First-principles data

Task: estimate the DD-PBE0 on HSE06 geometries result for interstitial oxygen (Oᵢ) in beta-gallium sesquioxide (charge -1, spin 1/2, about Ci symmetry) (remark: this charge is never the stable one).
Answer: net spin magnetization summed over all Ga sites -0.03 electrons and net spin magnetization summed over all O sites 1.03 electrons

Q: What does r2SCAN on HSE06 geometries give for a zinc divacancy (V_Zn–V_Zn) in monoclinic indium gallium zinc oxide (InGaZnO₄) (#10) (Ga and Zn ordered in rows, charge -1, spin 1/2, about C1 symmetry)?
A: The net spin magnetization summed over all Ga sites is 0.00 electrons, the net spin magnetization summed over all In sites is 0.00 electrons, the net spin magnetization summed over all O sites is 1.00 electrons and the net spin magnetization summed over all Zn sites is 0.00 electrons.

Task: estimate the r2SCAN on HSE06 geometries result for a nitrogen-on-gallium antisite (N_Ga) in hexagonal gallium mononitride (charge +3, spin 1/2, about Cs symmetry).
Answer: net spin magnetization summed over all Ga sites -0.01 electrons and net spin magnetization summed over all N sites 1.01 electrons